Task: estimate the PET-OMat-S (machine-learned potential) result for Au substituting for Ni in RhNi2Zn3 (space group P4/mmm) (1 in 8).
Answer: substitution energy 0.18 eV